Calculated properties

O₂Sn [C2/m, no. 12] / DFT (LDA) (remark: doubtful: it includes the strain energy of another functional's geometry) / ΔHf: -1.99 eV atom⁻¹ [measured: O2Sn (cassiterite, P42/mnm): formation enthalpy = -581 kJ/mol (298 K)]
Sr2RuRhSi2 [P-4m2] / r2SCAN+rVV10 / mean density of states in a window of roughly ±0.2 eV centred on EF: 0.548 states/eV per atom
As₄BaMg₄Sr [C2/m, no. 12] / DFT-r2SCAN / average distance d_avg from Ba to the 6 nearest atoms: 3.298 Å / average distance d_avg from Sr to the 6 nearest atoms: 3.267 Å
La2In2SiGe3 [P3m1] / DFT-PBEsol / vL (polycrystal): 4.040 km/s / vt (polycrystal): 2.129 km/s / Debye characteristic temperature from elastic data: 246.1 K